MoSi2-type Pd2Hf by r²SCAN -> modulus of rigidity 44 GPa, tensile modulus 121 GPa
potassium disilicate (Ibam, orthorhombic) by r2SCAN, with faces that a learned potential relaxed and DFT didn't -> nanoparticle formation energy ΔEf at a size of 5 nm, using slab models relaxed only with a machine-learned interatomic potential -2.604 eV per atom
Al3CuO6 (R3, rhombohedral) by r²SCAN -> bulk modulus B0 242 GPa
CdHg2MgS4 (I-42m, tetragonal) by r2SCAN+rVV10 -> ρ_calc 5.62 g/cm³, decomposition energy (negative if stable) 42 meV/atom, cohesive energy Ec 2.82 eV per atom
MoMgO3 (P-1, triclinic), (121) slab by r²SCAN -> surface energy γ 1.30 J/m²
W7K2N12 (P-31m, trigonal) by r²SCAN -> ρ_calc 9.87 g/cm³, decomposition energy (negative if stable) 114 meV/atom, cohesive energy Ec 5.94 eV per atom, DOS at the Fermi level 0.25 per eV per atom
Ti15InTl2O12Te6 (P4/mmm, tetragonal) by r²SCAN (remark: the magnetic order is undecided) -> largest local moment 0.63 Bohr magnetons, spontaneous magnetization 0.00 T, abs((N_↑ − N_↓)/(N_↑ + N_↓)) at EF 0.00 %, E(lowest non-FM order) − E(FM) -34 meV per magnetic atom
Pd3LaSe4 (Pm-3n, cubic), (211) slab by r²SCAN -> surface energy γ 0.67 J/m²